First-principles data

Q: What does RPBE on r2SCAN geometries give for Ca dissolved in NiSi (Pnma) (chemical-potential range limited by precipitation of the pure elements or by vacancies forming spontaneously, without other compounds as competing phases) (remark: the same calculation in r2SCAN missed its lab check; this route is in doubt)?
A: The equilibrium activation energy Q for diffusion via Si vacancies in the Ni-rich limit, measured from its lowest-energy site is 1.30 eV and the Si-rich equilibrium activation enthalpy of diffusion via V_Si, with its most stable site as the zero of energy is 2.22 eV.

Q: What does PBEsol on r2SCAN geometries give for In dissolved in MoSi$_{2}$ (I4/mmm) (chemical-potential range limited by precipitation of the pure elements or by vacancies forming spontaneously, without other compounds as competing phases) (remark: the same calculation in r2SCAN missed its lab check; may not be converged with the cell's size; this route is in doubt)?
A: The equilibrium activation energy Q for diffusion via Si vacancies in the Mo-rich limit, measured from its lowest-energy site is 2.30 eV and the Si-rich equilibrium activation enthalpy of diffusion via V_Si, with its most stable site as the zero of energy is 3.20 eV.